Compound  Symmetry  Theory  Result
Rb3LiMn2Br8  P-3m1  r2SCAN+U+rVV10  NN Mn–Br separation 2.44 Å; NN Li–Br separation 2.70 Å; NN Rb–Br separation 3.25 Å
Y6HfS8  Fm-3m  DFT (r2SCAN)  g(E_F) 0.43 per eV per atom
Sn2Ni3Y  P-62m  DFT (r2SCAN)  g(E_F) 0.61 per eV per atom
InLaBa2Se5  Cmc2_1  r2SCAN+rVV10  G 20.6 GPa; modulus of elasticity 52.3 GPa; Poisson's ratio σ 0.27; crystal density 5.52 g/cc; inverse volume compressibility 37.0 GPa; Ranganathan–Ostoja-Starzewski anisotropy index 0.77
copper magnesium tin selenide  Pmn2_1  r2SCAN+SOC  spin-orbit-induced spin splitting in the valence band 0.00 meV; valence-band spin-splitting strength α_v 0.15 eV Å; conduction-electron spin splitting 0.00 meV; linear spin-splitting coefficient of the conduction band 0.20 eV Å
Pd7CuAs2  I4/mmm  DFT (r2SCAN)  mean atoms-in-molecules (AIM) basin volume for Pd 16.6 Å^3; mean atoms-in-molecules (AIM) basin volume for Cu 11.8 Å^3; mean atoms-in-molecules (AIM) basin volume for As 14.5 Å^3
PuPa2Ba3As6  C2/m  r2SCAN+rVV10  plasma energy ħω_p 1.36 eV; root-mean-square Fermi velocity 1.72 ×10⁵ m/s; ρ_0 × λ 54.5 ×10⁻¹⁶ Ω m²; minimum plasma frequency 1.32 eV; largest intraband plasma frequency 1.41 eV; ρλ product along the best axis 51.0 ×10⁻¹⁶ Ω m²
TiNiLa2O6  P2_1/c  r2SCAN+U  5d-projected electron count per La site in the occupied bands 1.1; lanthanum 5d band centre (filled states only, valence band top at zero) -2.84 eV; 4f-projected electron count per La site in the occupied bands 0.2; lanthanum 4f band centre (filled states only, valence band top at zero) -1.84 eV; 3d-projected electron count per Ni site in the occupied bands 8.2; nickel 3d band centre (filled states only, valence band top at zero) -2.41 eV
RbKCo2Br8  P1  r2SCAN+U+rVV10  total magnetic moment per atom 0.0 μB per atom
Ag3NpF8  I4/mmm  DFT (r2SCAN)  Np local moment 2.28 μB
Pa2SrBa3O9  C2  DFT (r2SCAN)  electron effective mass along [001] 8.8 m0; effective mass of electrons along the crystallographic b axis 35 m0
Sc4RhPd3  P4/mmm  DFT (r2SCAN)  bulk modulus 128 GPa
Be2Tl3NaCl8  P-3m1  r2SCAN+rVV10 shifted to the HSE06 gap  real part of the refractive index at 589 nm with the electric field perpendicular to c 1.91; real part of the refractive index for E ∥ c at 589 nm 1.95
Lu2KF7  Cmmm  DFT (r2SCAN)  m_e* 0.58 m0
CoPrGe3  I4mm  DFT (r2SCAN)  unscreened intraband plasma energy 3.54 eV; minimum unscreened plasma energy over polarizations 3.45 eV; lowest-energy plasmon 16.03 eV; α_s (opaque sample) 42 %; light transmittance τ_v of a 10 nm layer 17 %; spectral width of the hyperbolic regime 0.00 eV
BaZnAlSi2  I-4m2  DFT (r2SCAN)  nearest-neighbour Si–Si distance 2.52 Å; NN Al–Si separation 2.61 Å; NN Zn–Si separation 2.61 Å; NN Ba–Zn separation 3.41 Å
GaAgSr  P-6m2  DFT (r2SCAN)  Sr 4d partial density of states at the Fermi level per eV per Sr atom 0.42; Ag 4d partial density of states at the Fermi level per eV per Ag atom 0.062; Ga 4s partial density of states at the Fermi level per eV per Ga atom 0.037; Ga 4p partial density of states at the Fermi level per eV per Ga atom 1.07
U2Ba3O7  C2  r2SCAN+U  effective mass of electrons along the crystallographic b axis 0.88 m0; electron effective mass at 5° from the normal to the ab plane 0.90 m0; m_e* (5° from [100]) 1.8 m0
Mg4Ca3SrSi8O24  P2  DFT (r2SCAN)  average QTAIM charge of Sr 1.64 e; average QTAIM charge of Ca 1.64 e; average QTAIM charge of Mg 1.77 e; average QTAIM charge of Si 3.32 e; average QTAIM charge of O -1.67 e
NiSiSb  P2_1/c  hybrid DFT (HSE06)  calculated energy gap 0.0 eV
Cu2RbCs2F7  I4/mmm  r2SCAN+U  average QTAIM charge of Cs 0.91 e; average QTAIM charge of Rb 0.90 e; average QTAIM charge of Cu 1.44 e; average QTAIM charge of F -0.80 e
Zn4(P2Se6)3  C2/m  r2SCAN+rVV10  average QTAIM charge of Zn 0.79 e; average QTAIM charge of P 0.48 e; average QTAIM charge of Se -0.34 e
CrV(PO4)2F2  P-1  r2SCAN+U  Cr local moment 2.40 μB; V local moment 0.07 μB
ThScI6  P-31m  r2SCAN+rVV10 shifted to the HSE06 gap  real part of the refractive index at 589 nm with the electric field perpendicular to c 2.25; real part of the refractive index for E ∥ c at 589 nm 3.74